First-principles data

tetragonal Ba3Ir5O15 in P4/mbm, tetragonal
functional: DFT-r2SCAN
shear modulus: 86 GPa
Young's modulus: 226 GPa

orthorhombic Li2NiGeO4 in Imma, orthorhombic
functional: r²SCAN+U
volume per atom: 8.6 A^3/atom

triclinic MoSbO5 in P-1, triclinic
functional: HSE06+D3
volume per atom: 12.4 A^3/atom

tetragonal ZrFe4Al8 in I4/mmm, tetragonal
functional: DFT-r2SCAN
volume per atom: 14.0 A^3/atom